* ordered Mg₁.₅Zn₂.₅Ag (space group #2): r2SCAN average net Bader charge per Mg atom 1.54 e, average net Bader charge per Ag atom -1.28 e, average net Bader charge per Zn atom -0.41 e
* intermetallic Ca₂PdCu₂ (space group #71): r2SCAN average net Bader charge per Ca atom 1.33 e, average net Bader charge per Pd atom -1.30 e, average net Bader charge per Cu atom -0.68 e